First-principles data

LiZn2AlSe4 (#82) was studied in DFT-PBEsol, where its lowest optical phonon at the zone centre (negative if imaginary) equals 70.48 cm⁻¹, its mean electronic relative permittivity equals 6.193, its long-wavelength refractive index (mean over directions) equals 2.489 and its birefringence (extraordinary less ordinary index) equals -0.005.
zinc gallium oxide spinel (-1.5% axial strain in the [110] direction) was studied in SevenNet-0+D3(BJ) (machine-learned potential), where its lowest optical phonon at the zone centre (negative if imaginary) equals 111.1 cm⁻¹.
PdPt2Bi2 (#166) was studied in DFT-PBEsol, where its lowest optical phonon at the zone centre (negative if imaginary) equals 80.40 cm⁻¹.
Au2Cu (#139) was studied in EAM (force field), where its lowest optical phonon at the zone centre (negative if imaginary) equals 77.36 cm⁻¹.
Within DFT-PBEsol, Cs2Na2HgSb2 (#166) is found to have a lowest optical phonon at the zone centre (negative if imaginary) of 18.66 cm⁻¹.
CuGa2AsTe2 (#119) was studied in PET-MAD-S 1.6 (machine-learned potential), where its lowest optical phonon at the zone centre (negative if imaginary) equals 58.47 cm⁻¹, its mean lattice thermal conductivity at 300 K equals 12.02 W/(m K), its lattice thermal conductivity across the c axis at 300 K equals 13.55 W/(m K), its lattice thermal conductivity along the c axis at 300 K equals 8.962 W/(m K) and its mean lattice thermal conductivity at 300 K with a single isotope of each element equals 12.36 W/(m K).
Ba2SiGe (Amm2) was studied in DFT-PBEsol, where its lowest optical phonon at the zone centre (negative if imaginary) equals 72.36 cm⁻¹.
CsNaPH (#156) was studied in PBEsol+D4, where its lowest optical phonon at the zone centre (negative if imaginary) equals 90.40 cm⁻¹, its mean electronic relative permittivity equals 4.930 and its long-wavelength refractive index (mean over directions) equals 2.220.
Within DFT-PBEsol, In3N2P (#156) is found to have a lowest optical phonon at the zone centre (negative if imaginary) of 33.66 cm⁻¹.
ordered Ge0.5Si2.5N4 (#216) (at a pressure of 4 GPa) was studied in DFT-r2SCAN, where its lowest optical phonon at the zone centre (negative if imaginary) equals 301.5 cm⁻¹, its mean lattice thermal conductivity at 300 K equals 91.90 W/(m K) and its mean lattice thermal conductivity at 300 K with a single isotope of each element equals 98.49 W/(m K).
Within PET-MAD-S 1.6+D3(BJ) (machine-learned potential), boron monoselenide (#166) ((0001) plane strained biaxially by +1.6%) is found to have a lowest optical phonon at the zone centre (negative if imaginary) of 129.7 cm⁻¹, a mean lattice thermal conductivity at 300 K of 55.62 W/(m K), a lattice thermal conductivity across the c axis at 300 K of 81.64 W/(m K), a lattice thermal conductivity along the c axis at 300 K of 3.591 W/(m K) and a mean lattice thermal conductivity at 300 K with a single isotope of each element of 110.4 W/(m K).
Within DFT-PBEsol, CdZn3Hg2S5Se (#8) is found to have a lowest optical phonon at the zone centre (negative if imaginary) of 16.72 cm⁻¹.
CaInP (#156) was studied in PET-OMat-S (machine-learned potential), where its lowest optical phonon at the zone centre (negative if imaginary) equals 127.3 cm⁻¹, its mean lattice thermal conductivity at 300 K equals 4.001 W/(m K), its lattice thermal conductivity across the c axis at 300 K equals 4.385 W/(m K), its lattice thermal conductivity along the c axis at 300 K equals 3.235 W/(m K) and its mean lattice thermal conductivity at 300 K with a single isotope of each element equals 4.026 W/(m K).
Within DFT-r2SCAN, Sr2Zn2GeSn (P-6m2) is found to have a lowest optical phonon at the zone centre (negative if imaginary) of 65.91 cm⁻¹.
B2NP (#115) (at a pressure of 6 GPa) was studied in DFT (LDA), where its lowest optical phonon at the zone centre (negative if imaginary) equals 404.8 cm⁻¹.
In3AsS3 (#8) was studied in DFT-PBEsol, where its lowest optical phonon at the zone centre (negative if imaginary) equals 26.82 cm⁻¹.
Within PET-OMAD-S (machine-learned potential), Cd2GeSiAs4 (#82) (at a pressure of 3 GPa) is found to have a lowest optical phonon at the zone centre (negative if imaginary) of 34.77 cm⁻¹.
NbWSiC3 (#156) was studied in DFT-HSE06, where its lowest optical phonon at the zone centre (negative if imaginary) equals 89.86 cm⁻¹.
Within vdW-DF3-opt1, NaClF6 (#148) is found to have a lowest optical phonon at the zone centre (negative if imaginary) of -34.35 cm⁻¹.
Within HSE06+D3(BJ), ThOHBr (#166) (same cell size and shape as ThOHCl) is found to have a lowest optical phonon at the zone centre (negative if imaginary) of 70.89 cm⁻¹.
Within DFT-HSE06, Hf3Ru2Au (#123) is found to have a lowest optical phonon at the zone centre (negative if imaginary) of 52.53 cm⁻¹.
Within DFT-r2SCAN, ordered ZnS0.5Te0.5 (#156) ((11-20) plane strained biaxially by -2.4%) is found to have a lowest optical phonon at the zone centre (negative if imaginary) of 28.54 cm⁻¹.
Within DFT-PBEsol, Ta5Ru (#12) is found to have a lowest optical phonon at the zone centre (negative if imaginary) of 119.8 cm⁻¹.
Within SOGGA, Mg2CuAlSe4 (#121) ((100) plane strained biaxially by -1.5%) is found to have a lowest optical phonon at the zone centre (negative if imaginary) of 53.97 cm⁻¹.
Pt3TeS2Se3 (#8) was studied in r²SCAN+D3(BJ), where its lowest optical phonon at the zone centre (negative if imaginary) equals 68.04 cm⁻¹.
Within PET-OMat-S (machine-learned potential), YBiO4 (C2/c) is found to have a lowest optical phonon at the zone centre (negative if imaginary) of 98.29 cm⁻¹.
Pt2Mo-type MoNi2 was studied in SevenNet-l3i5 (machine-learned potential), where its lowest optical phonon at the zone centre (negative if imaginary) equals 105.8 cm⁻¹.
Within DFT-PBEsol, sodium yttrium tetrafluoride (#123) is found to have a lowest optical phonon at the zone centre (negative if imaginary) of 156.8 cm⁻¹.
Within PET-MAD-S 1.6 (machine-learned potential), CaAuZn2Sn (#107) is found to have a lowest optical phonon at the zone centre (negative if imaginary) of 60.55 cm⁻¹.
Within DFT-r2SCAN, RbAuF6 (#166) (same cell size and shape as CsAuF6) is found to have a lowest optical phonon at the zone centre (negative if imaginary) of -26.64 cm⁻¹, a mean electronic relative permittivity of 2.185, a long-wavelength refractive index (mean over directions) of 1.478 and a birefringence (extraordinary less ordinary index) of 0.031.
W2TiB2 (#127) was studied in DFT-HSE06, where its lowest optical phonon at the zone centre (negative if imaginary) equals 143.3 cm⁻¹.
Within PET-OMat-S (machine-learned potential), CsAlH2 (#63) is found to have a lowest optical phonon at the zone centre (negative if imaginary) of 50.64 cm⁻¹.